DFT results

SrCu2Se2 (space group I4/mmm, no. 139)
functional: PET-MAD-S 1.6 (machine-learned potential)
cell volume per atom: 20.1 Å³/atom

Mg2Cd3ZnTe6 (space group C222, no. 21)
functional: PET-OMAD-S (machine-learned potential)
cell volume per atom: 32.8 Å³/atom

Fe5Al4Si (space group P4/mmm, no. 123), -3% biaxial strain in the (110) plane
functional: HSE06
remark: doubtful: the cell isn't fully relaxed
cell volume per atom: 11.2 Å³/atom

GeNb3C3Sn (space group R3m)
functional: HSE06
ΔH_f: 0.39 eV atom⁻¹